Simulation summary

Task: estimate the DFT (PBEsol) result for MgZn4Se4Te [C2] (remark: doubtful: it relaxed to a cell whose proportions differ from the given one's by over 8%).
Answer: V/N 24.1 A^3/atom

Q: What does DFT-LDA give for a (11-20) slab of sodium lithium zinc telluride NaLiZnTe2 [P3m1] (film 11.0 angstroms in thickness)?
A: The ionisation energy is 5.10 eV.